Compound & Symmetry & Method & Average volume per atom [A^3/atom] \\
\hline
Ti2V2ZnAlC2 & No. 44 & PBEsol & 12.5 \\